First-principles data

P4mm BaTiO3(001) ferroelectric capacitor with RuO2-terminated SrRuO3(001) top and bottom electrodes in short circuit, single-domain BaO-terminated slab, 25 cation layers thick, cubic perovskite SrRuO3 constrained to the slab's in-plane lattice, abrupt contacts by PBEsol with a finer k-mesh on r²SCAN+rVV10 geometries (remark: the same calculation in r2SCAN+rVV10 missed its lab check; sensitive to spin; a band edge is near the Fermi level in r2SCAN+rVV10, so carriers may spill into the film; includes any change in the interface's bonding) → change in electron Schottky barrier height on polarization reversal (P away from minus toward the electrode) 0.81 eV
a shorted capacitor of polar (Pca21) Hf0.5Zr0.5O2 (001) between Rh(110) electrodes, 8 cation planes thick, ordered alloy, fcc Rh strained to fit the film, abrupt single-domain model, polarization counted from cubic fluorite by PBEsol with a finer k-mesh on r²SCAN+rVV10 geometries (remark: the same calculation in r2SCAN+rVV10 missed its lab check; includes any change in the interface's bonding) → change in electron Schottky barrier height on polarization reversal (P away from minus toward the electrode) -0.11 eV
P4mm PbTiO3(001) ferroelectric capacitor with RuO2-terminated SrRuO3(001) top and bottom electrodes in short circuit, single-domain PbO-terminated slab, 9 cation layers thick, cubic perovskite SrRuO3 constrained to the slab's in-plane lattice, abrupt contacts by spin-polarized r²SCAN+rVV10 on geometries relaxed without spin (remark: the same calculation in r2SCAN+rVV10 missed its lab check; the film is so thin that its interfaces distort its middle; includes any change in the interface's bonding) → change in electron Schottky barrier height on polarization reversal (P away from minus toward the electrode) 0.54 eV
(0001)-oriented wurtzite Al0.67Sc0.33N between shorted (111)-oriented platinum electrodes, tFE = 10 cation layers, ordered alloy (minority-cation zigzag chains), Pt (fcc) strained to the FE, abrupt interfaces, single domain by RPBE on r²SCAN+rVV10 geometries (remark: the same calculation in r2SCAN+rVV10 missed its lab check; includes any change in the interface's bonding) → change in electron Schottky barrier height on polarization reversal (P away from minus toward the electrode) -0.30 eV
(001)-oriented polar orthorhombic HfO2 (space group Pca2_1) between short-circuited nitrogen-terminated TaN(111) electrodes, film thickness 8 cation planes, misfit strain taken up by rock-salt TaN, sharp interfaces, no domain walls, P measured from cubic fluorite by r²SCAN+rVV10 (remark: this method missed its lab check; an electrode reconstructed; includes any change in the interface's bonding) → change in electron Schottky barrier height on polarization reversal (P away from minus toward the electrode) -1.51 eV, electron barrier for polarization away from the electrode minus that for polarization toward it, with the difference scaled to a thick film -1.08 eV, λ_eff -0.087 angstrom
a shorted capacitor of tetragonal (P4mm) PbTiO3 (001) between Pt(001) electrodes, 17 cation planes thick, ending in TiO2, fcc Pt strained to fit the film, abrupt single-domain model, with Sn in place of all the outermost cations at its top interface, at the top electrode by RPBE on r²SCAN+rVV10 geometries (remark: the same calculation in r2SCAN+rVV10 missed its lab check; carriers spilled into the film in r2SCAN+rVV10, so barriers and fields reflect a pinned band edge, not the interface; includes any change in the interface's bonding) → change in electron Schottky barrier height on polarization reversal (P away from minus toward the electrode) -1.55 eV
IrAl(110)/Pca2_1-HfO2(001)/IrAl(110) heterostructure under short-circuit boundary conditions, 8 cation layers thick, CsCl-type IrAl strained to match the film, abrupt interfaces, single domain, polarization referenced to cubic fluorite by TASK on r²SCAN+rVV10 geometries (remark: the same calculation in r2SCAN+rVV10 missed its lab check; sensitive to the k-mesh; includes any change in the interface's bonding) → change in electron Schottky barrier height on polarization reversal (P away from minus toward the electrode) 0.00 eV
a shorted capacitor of tetragonal (P4mm) BaTiO3 (001) between Ir-ended IrAl(001) electrodes, 16 cation planes thick, ending in TiO2 below and BaO above, CsCl-type IrAl strained to fit the film, abrupt single-domain model, at the bottom electrode by LDA on r²SCAN+rVV10 geometries (remark: the same calculation in r2SCAN+rVV10 missed its lab check; the electrode is strained by up to 6.2%; a band edge may be pinned at the Fermi level; carriers spilled into the film in r2SCAN+rVV10, so barriers and fields reflect a pinned band edge, not the interface; includes any change in the interface's bonding) → change in electron Schottky barrier height on polarization reversal (P away from minus toward the electrode) 0.36 eV
short-circuited Pd(001)/BaTiO3(001)/Pd(001) capacitor with a tetragonal P4mm film, 17 cation planes thick, ending in TiO2, fcc Pd strained to fit the film, abrupt single-domain model by r²SCAN+rVV10 (remark: this method missed its lab check; carriers spilled into the film in r2SCAN+rVV10, so barriers and fields reflect a pinned band edge, not the interface; includes any change in the interface's bonding) → change in electron Schottky barrier height on polarization reversal (P away from minus toward the electrode) 0.65 eV, electron barrier for polarization away from the electrode minus that for polarization toward it, with the difference scaled to a thick film 0.89 eV, λ_eff 0.115 angstrom
(0001)-oriented wurtzite-type GaN between W-terminated WN(0001) electrodes at zero bias, 8 cation planes thick, NiAs-type WN strained to fit the film, single domain by LDA on r²SCAN+rVV10 geometries (remark: the same calculation in r2SCAN+rVV10 missed its lab check; an interface reacted; carriers spilled into the film in r2SCAN+rVV10, so barriers and fields reflect a pinned band edge, not the interface; includes any change in the interface's bonding) → change in electron Schottky barrier height on polarization reversal (P away from minus toward the electrode) -0.52 eV
(001)-oriented polar orthorhombic Hf0.5Zr0.5O2 (space group Pca2_1) between short-circuited carbon-terminated TaC(111) electrodes, 8 cation planes thick, ordered alloy, rock-salt TaC strained to fit the film, single domain, polarization counted from cubic fluorite by LDA on r²SCAN+rVV10 geometries (remark: the same calculation in r2SCAN+rVV10 missed its lab check; an electrode reconstructed; an interface reacted; includes any change in the interface's bonding) → change in electron Schottky barrier height on polarization reversal (P away from minus toward the electrode) -0.18 eV
FE KNbO3 (tetragonal, P4mm, (001) orientation) between the Ir-terminated faces of two IrAl(001) electrodes shorted together, thickness 17 cation planes, terminated by NbO2, IrAl in the CsCl structure strained to match the ferroelectric, abrupt junctions, single-domain state by PBEsol on r²SCAN+rVV10 geometries (remark: the same calculation in r2SCAN+rVV10 missed its lab check; the electrode is strained by up to 6.1%; sensitive to the k-mesh; carriers spilled into the film in r2SCAN+rVV10, so barriers and fields reflect a pinned band edge, not the interface; includes any change in the interface's bonding) → change in electron Schottky barrier height on polarization reversal (P away from minus toward the electrode) 0.61 eV